First-principles data

Task: estimate the DFT (r2SCAN) result for WInO4 (space group #65) (+2% [010] uniaxial strain, lateral dimensions fixed).
Answer: mean distance to the nearest neighbour 1.990 Å, shortest distance from W to its first shell of neighbours 1.903 Å and longest distance from W to its first shell of neighbours 2.046 Å